Simulation summary

- cubic LaAlO3: PBEsol+D3 (remark: doubtful) directionally averaged hole effective mass (harmonic mean) 0.882 m_0
- HfCl4 (P2/c): vdW-DF-cx (remark: doubtful) directionally averaged hole effective mass (harmonic mean) 1.764 m_0
- A-type Sc2O3: DFT (PBE) directionally averaged hole effective mass (harmonic mean) 0.822 m_0
- Cd3ZnS2TeSe (Pm), superlattice period 2 + 2: DFT (PBE) (remark: doubtful: the gap is so narrow that the bands may be inverted) directionally averaged hole effective mass (harmonic mean) 0.191 m_0
- rocksalt CsBr (Fm-3m): DFT (r2SCAN) (remark: doubtful) directionally averaged hole effective mass (harmonic mean) 1.653 m_0
- HfTiSi2O8 (Cmmm), superlattice period 2 + 2: DFT (PBE) directionally averaged hole effective mass (harmonic mean) 1.934 m_0
- Mg3P2 (Pn-3m): DFT (PBE) directionally averaged hole effective mass (harmonic mean) 0.617 m_0
- hexagonal InGaO3 (P63/mmc): DFT (r2SCAN) directionally averaged hole effective mass (harmonic mean) 1.605 m_0